DFT results

orthorhombic Pd7Ag5 in Pmm2, No. 25, neutral palladium vacancy (site 3 of 5), Pd-rich limit, 36-atom supercell
functional: DFT (PBEsol)
formation energy: 1.55 eV

orthorhombic FePd2Ni5 in Pbam, No. 55, neutral iron vacancy, 32-atom supercell, referenced to the pure elements
functional: PET-OMat-S (machine-learned potential)
formation energy: 1.61 eV